- CaP2O6 (Cc), S on O's site, site 4a at 0.32 0.4 0.37: HSE06 transition level ε(+2/0) measured from the VBM 1.47 eV, transition level ε(+2/0) measured down from the CBM 6.23 eV